Calculated properties

Q: What does PBEsol on HSE06 geometries give for In replacing Hf complexed with Y replacing Hf (In_Hf–Y_Hf) in monoclinic hafnium dioxide [P21/c] (charge -1, spin 1/2, about C1 symmetry, nucleus: O with 2 Hf at 2.14 to 2.18 Å, 1 In at 2.19 Å and 1 Y at 2.32 Å, 2.47 Å from the atom with the most spin) (remark: this charge is never the stable one)?
A: The a_iso(¹⁷O) is -9.84 MHz, the anisotropic ¹⁷O hyperfine coupling constant b (A∥ = a + 2b) is -17.0 MHz and the net unpaired spin inside the atomic Voronoi polyhedron is 0.109 electrons.

Task: estimate the harmonic transition-state theory on optB88-vdW//rev-vdW-DF2 result for the dissociation of SiHI2* into SiI2* and H* on the Si-terminated Mo3Si(110) surface precovered with 11.8 Si atoms/nm² (1.35 nm² of surface per periodic cell) (remark: the same calculation in rev-vdW-DF2 missed its lab check on clean surfaces' barriers).
Answer: 200 °C forward rate constant, log10(k/s⁻¹) 5.1, 300 °C forward rate constant, log10(k/s⁻¹) 6.4 and 400 °C forward rate constant, log10(k/s⁻¹) 7.4